Calculated properties

Crystal & Symmetry & Case & Functional & Remark & Result \\
\hline
GaN & - & $\mathrm{Pd_{Ga}}$ center, net spin 3 μB at charge 0 and 2 μB at charge -1 & HISS + one-dimensional multiphonon theory with HSE06 coupling & from an extrapolated curve; depends on where the coupling is taken; such values missed their lab check badly, and real capture can be far faster & σ$_n$ (direct multiphonon, 300 K, q = 0) 6.5e-24 cm² \\
a single Ir adatom on Ir(111) with Ru in a quarter of its top layer & - & - & RPBE & the same calculation in r2SCAN+rVV10 missed its lab check on metal adatoms; the added element's arrangement is assumed & atomic adsorption energy with respect to the isolated atom (negative means binding) -4.835 eV \\
Mg-Si co-doped h-BN-like GaN (4.17% Mg, 4.17% Si of cation sites), constrained to be planar & - & stress-free, one quasi-random Ga44Mg2Si2N48 cell & DFT (PBEsol) & not checked against measurements & E − E$_{wz}$ 450.0 meV per formula unit \\
aqueous cleavage of the Si-N bond of Si(NH2)3-NHSiH3 (a cluster model of silicon nitride) by H2O2 (keeping its O-O bond) & - & 3 further explicit waters, etchant at 1 mol/L, an alternative to the lowest path found, associative path & r2SCAN-D4/SMD//B3LYP-D4 & this method missed its lab check; ωB97M-V's Si-N barriers are far below those from measured etch rates & free energy of activation ΔG$_{act}$ (25 °C, max. rise from reactants or any prior minimum) 44.1 kJ mol⁻¹ \\
O-vacancy defect in a-In-Ga-Zn-O of metal composition In:Ga:Zn = 1:2:1 (atomic) & - & 171-atom sample no. 8 & r2SCAN + transition-state theory & a learned potential made the glass; not checked against measurements; corrected for the glass's own relaxation & log10 D$_{eff}$ [cm²/s] (T = 100 °C, E$_F$ = CBM, trapping at q = 0) -19.5; log10 D$_{eff}$ [cm²/s] (T = 200 °C, E$_F$ = CBM, trapping at q = 0) -15.7; log10 D$_{eff}$ [cm²/s] (T = 300 °C, E$_F$ = CBM, trapping at q = 0) -13.2; log10 D$_{eff}$ [cm²/s] (T = 400 °C, E$_F$ = CBM, trapping at q = 0) -11.5 \\
KAg2 & P63/mmc & r2SCAN structure & r2SCAN+SOC & - & average Fermi velocity 8.88 ×10⁵ m/s \\
the gas-phase reaction InMe2(dmp) + NH3 → InMe2(NH2) + NMe2Pr & - & dmp: 3-dimethylaminopropyl & ωB97M-V//PBE0-D3(BJ) & not checked against measurements; the barrier from the reactants' complex may be much higher & enthalpy of activation at 298 K (one step, relative to separated reactants) 112.2 kJ mol⁻¹; single-step activation free energy from separated reactants at 298 K and 1 bar 158 kJ mol⁻¹; single-step activation free energy from separated reactants at 500 K and 1 bar 189 kJ mol⁻¹; single-step activation free energy from separated reactants at 700 K and 1 bar 220 kJ mol⁻¹ \\
Ti & P6$_3$/mmc, No. 194 & Mn diffusing interstitially & r2SCAN meta-GGA & - & magnetic moment of the manganese atom in the minimum-energy configuration 0.0 Bohr magnetons; ground-state relaxation volume 13.1 Å³; shortest Mn-Ti distance in the lowest-energy state 2.05 Å \\
Si-Si bond cleavage in Si(SiH$_3$)$_3$-SiH$_3$ (a cluster model of silicon) by OH⁻ in aqueous solution & - & 3 further explicit waters, etchant at 1 mol/L, an alternative to the lowest path found, associative path & PBE0-D3(BJ)/SMD//B3LYP-D4 & this method missed its lab check & free energy of activation ΔG$_{act}$ (25 °C, max. rise from reactants or any prior minimum) 80.6 kJ mol⁻¹ \\
diamond (C) & - & $\mathrm{Be_{C}}$ center, in its lowest form at each charge & r2SCAN meta-GGA & the spin is unsure & V$_{rel}$ (q = 0) 4.3 Å³; dE_f/dε for biaxial strain in the (001) plane, tension positive, q = 0 -215 meV/%; strain derivative of the defect formation energy for uniaxial stress along [110] (tensile strain positive), charge state 0, minimum over defect orientations -118 meV/%; dE_f/dε for uniaxial stress ∥ [110] (ε > 0 in tension, q = 0, max. over orientations) -94 meV/% \\
the (113) twin boundary in MnP-type NiSi & - & - & DFT (PBEsol) & not checked against measurements & work of separation (W$_{sep}$) 3.05 J/m^2 \\
Co at the coincidence interface of Ru(0001) with Si-terminated 3C-SiC(111) & - & one solute atom per 0.76 nm², matched at 4:3 surface cells, rotated by 30°, SiC strained by 1.4% and 1.4% & RPBE & the same calculation in r2SCAN missed its lab check; an idealized interface, with no sites tried inside the SiC & Rice-Wang ΔW$_{sep}$ per solute, solute retained on the cleaved Ru surface (< 0 embrittling) 0.00 eV \\